According to optPBE-vdW, Ga2PdPtZr2(11-20) surface [No. 187] (6.7 Å thick film) has a near-Fermi-level density of states (DOS, window half-width ≈ 0.2 eV) of 0.873 states/eV per atom. According to DFT (r2SCAN), the (10-10) surface of Y3PSe2 [P-3m1] (13.8 Å film) has a near-Fermi-level density of states (DOS, window half-width ≈ 0.2 eV) of 0.390 states/eV per atom. According to DFT (r2SCAN), AgF6Te [No. 225] has a near-Fermi-level density of states (DOS, window half-width ≈ 0.2 eV) of 0.175 states/eV per atom. At the hybrid DFT (HSE06) level, NbPt8(001) surface [No. 139] (3.9 Å thick film) shows a near-Fermi-level density of states (DOS, window half-width ≈ 0.2 eV) of 0.570 states/eV per atom. At the DFT (PBEsol) level, EuHgPb(10-10) surface [No. 186] (12.9 Å thick film) (remark: doubtful: the average over energy may be far from the value at the Fermi level itself, and can even change the other way) shows a near-Fermi-level density of states (DOS, window half-width ≈ 0.2 eV) of 1.518 states/eV per atom and a spin polarization near the Fermi level of 81.36 %. At the DFT (r2SCAN) level, AsAuSr(11-20) surface [No. 187] (6.6 Å thick film) shows a near-Fermi-level density of states (DOS, window half-width ≈ 0.2 eV) of 0.191 states/eV per atom. According to hybrid DFT (HSE06), Mg2PtSr(001) surface [No. 63] (12.2 Å thick film) has a near-Fermi-level density of states (DOS, window half-width ≈ 0.2 eV) of 0.429 states/eV per atom. According to DFT (r2SCAN), CuGeSr(110) surface [No. 109] (12.1 Å thick film) has a near-Fermi-level density of states (DOS, window half-width ≈ 0.2 eV) of 0.589 states/eV per atom. According to HISS, CuGaSr2(11-20) surface [No. 160] (4.3 Å thick film) has a near-Fermi-level density of states (DOS, window half-width ≈ 0.2 eV) of 0.839 states/eV per atom. According to hybrid DFT (HSE06), a thin (101)-oriented layer of CoNb2 (about 10 Å thick, with manganese in place of the outermost cobalt) has a near-Fermi-level density of states (DOS, window half-width ≈ 0.2 eV) of 0.864 states/eV per atom. At the vdW-DF2 level, GeV7(100) surface [No. 139] (8.4 Å thick film) shows a near-Fermi-level density of states (DOS, window half-width ≈ 0.2 eV) of 1.337 states/eV per atom. At the DFT (PBEsol) level, Sc3Si2Zn4 [No. 189] shows a near-Fermi-level density of states (DOS, window half-width ≈ 0.2 eV) of 0.358 states/eV per atom, a G_Hill of 77.96 GPa, an aggregate Young's modulus Y (VRH) of 187.4 GPa, a single-crystal elastic constant C11 of 193.8 GPa, a single-crystal elastic constant C12 of 49.77 GPa and a single-crystal elastic constant C13 of 67.17 GPa. According to HISS, Cu2Ti3 [No. 139] has a near-Fermi-level density of states (DOS, window half-width ≈ 0.2 eV) of 0.683 states/eV per atom. According to DFT (r2SCAN), the (010) surface of Pt3SSe3Te2 [Cm] (7.8 Å film) has a near-Fermi-level density of states (DOS, window half-width ≈ 0.2 eV) of 0.462 states/eV per atom. At the DFT (PBEsol) level, a (10-10) film of ScZr2Zn6 (about 13 Å thick ({11-20} on the underlying hexagonal axes)) shows a near-Fermi-level density of states (DOS, window half-width ≈ 0.2 eV) of 0.983 states/eV per atom. At the SCAN+rVV10 level, InMg3Pd(110) surface [No. 12] (8.3 Å thick film) (remark: doubtful) shows a near-Fermi-level density of states (DOS, window half-width ≈ 0.2 eV) of 0.324 states/eV per atom. According to DFT (PBEsol), CoSe2(001) surface [No. 12] (8.0 Å thick film) has a near-Fermi-level density of states (DOS, window half-width ≈ 0.2 eV) of 0.388 states/eV per atom. At the optPBE-vdW level, a (100) film of PdAu4Ag3 (about 10 Å thick ({110} on the underlying tetragonal axes), with Li for the outermost Ag) shows a near-Fermi-level density of states (DOS, window half-width ≈ 0.2 eV) of 0.288 states/eV per atom. At the DFT (r2SCAN) level, CFe2Ge2LaY(010) surface [No. 8] (8.0 Å thick film) (remark: doubtful) shows a near-Fermi-level density of states (DOS, window half-width ≈ 0.2 eV) of 0.461 states/eV per atom, a spin polarization near the Fermi level of 2.77 % and a max. atomic spin moment ms of 2.143 Bohr magnetons. According to DFT (PBEsol), AuBaSiZn2(100) surface [No. 107] (4.4 Å thick film) (remark: doubtful) has a near-Fermi-level density of states (DOS, window half-width ≈ 0.2 eV) of 0.501 states/eV per atom. At the DFT (PBEsol) level, MnPt2Zr(100) surface [No. 139] (8.0 Å thick film) shows a near-Fermi-level density of states (DOS, window half-width ≈ 0.2 eV) of 0.819 states/eV per atom, a spin polarization near the Fermi level of -37.98 % and a max. atomic spin moment ms of 4.175 Bohr magnetons. According to HISS, a free-standing 2D crystal of Mo3ReS10W [No. 8] (2L) has a near-Fermi-level density of states (DOS, window half-width ≈ 0.2 eV) of 0.061 states/eV per atom. At the vdW-DF3-opt2 level, Cr(001) surface [No. 223] (6.2 Å thick film) shows a near-Fermi-level density of states (DOS, window half-width ≈ 0.2 eV) of 1.192 states/eV per atom. At the DFT (LDA) level, Au4Ni [No. 87] shows a near-Fermi-level density of states (DOS, window half-width ≈ 0.2 eV) of 0.494 states/eV per atom.